DFT results

| Compound | Space group | Case | Functional | Result |
|---|---|---|---|---|
| Pd1 Pt4 Zr1 | No. 63 | (010) slab, 5.9 Å thin film | LDA | calculated energy band gap 0.00 eV |
| Ni1 Sn2 | No. 62 | (010) slab, 4.0 Å thin film | HISS | workfunction 4.71 eV |
| CaY5Ru4 | P4/mmm | - | optB88-vdW | DOS near E$_{F}$ (about ±0.2 eV) 0.624 states/eV per atom |
| Cu3 La2 Pt1 Y2 | No. 25 | - | r2SCAN | transverse wave speed c$_{T}$ in a polycrystalline solid 1.607 km s⁻¹; Debye temperature derived from elastic moduli 188.3 K |
| Au1 Ca3 Pd2 | No. 65 | neutral missing Au atom ($\mathrm{v_{Au}}$), 24-atom host supercell | TM | DOS near E$_{F}$ (about ±0.4 eV) 0.396 states/eV per atom |
| SrMgZnCuSi2 | C2/m | - | r2SCAN | formation energy per atom -0.30 eV per atom |
| Hf5 N6 Nb1 | No. 187 | neutral missing Nb atom ($\mathrm{v_{Nb}}$), supercell size: 48 atoms, reference: pure elements | r2SCAN | defect formation energy 2.88 eV |
| Au1 In1 Ni2 | No. 119 | (100) slab, 3.8 Å thin film | r2SCAN | net magnetization 0.29 Bohr magnetons per atom |